Calculated properties

monoclinic Cu$_{3}$ScIn$_{2}$O$_{6}$ (#12) | AM05 | Hill shear modulus: 33.42 GPa | polycrystalline Young's modulus (Hill): 92.26 GPa | Poisson's ratio ν$_{H}$ in the Hill approximation: 0.380 | aggregate compressional wave velocity V$_{P}$: 5.492 km s⁻¹ | polycrystalline transverse sound velocity: 2.415 km s⁻¹ | θ$_{D}$ from the mean sound velocity: 340.5 K
rhombohedral SrIn$_{2}$P$_{2}$ (#166) | r2SCAN | heat of formation: -0.78 eV atom⁻¹
tetragonal La$_{16}$SiSb$_{11}$Bi$_{4}$ (#121) | SG4 | mean density of states in a window of roughly ±0.4 eV centred on E$_{F}$: 0.381 states/eV per atom
Cs2K2Mg4SbAs3 (I4mm) | PET-MAD-S 1.6 (machine-learned potential) | compression modulus: 21 GPa
Hf2TaS4Se2 (C2/m), sheet, 3 layers | vdW-DF-cx | work function Φ: 5.28 eV
orthorhombic La$_{5}$PdCu$_{2}$ (#69), neutral point defect V$_\text{Pd}$, supercell size: 32 atoms | r2SCAN | mean outward NN displacement Δr around the defect: -0.015 Å | largest atomic shift in the host crystal: 0.255 Å
orthorhombic LaNi$_{2}$Al$_{5}$ (#71) | r2SCAN | mean density of states in a window of roughly ±0.2 eV centred on E$_{F}$: 0.313 states/eV per atom
monoclinic TaSi$_{2}$C$_{3}$ (#8), neutral point defect C$_\text{Si}$ (site 4 of 4), 36-atom supercell, referenced to the pure elements | HSE06 (remark: doubtful: it includes the strain energy of another functional's geometry) | defect formation energy: 3.48 eV
trigonal rubidium hexafluorogermanate | PBEsol | elastic stiffness coefficient c$_{44}$: 9.75 GPa | Poisson's ratio ν$_{H}$ in the Hill approximation: 0.296 | aggregate compressional wave velocity V$_{P}$: 3.224 km s⁻¹ | polycrystalline transverse sound velocity: 1.736 km s⁻¹ | θ$_{D}$ from the mean sound velocity: 230.7 K
Rb2HgSnTe4 (I-42m), Sr substituting for Rb, 1 in 8 | PBEsol (remark: doubtful) | ΔE$_{sub}$: -1.07 eV
tetragonal Zn$_{3}$Ga$_{2}$Ge$_{3}$N$_{8}$ (#81) | PBEsol | compression modulus: 182 GPa
rhombohedral Zr$_{4}$SeS$_{7}$ (#160) | r2SCAN | compression modulus: 44 GPa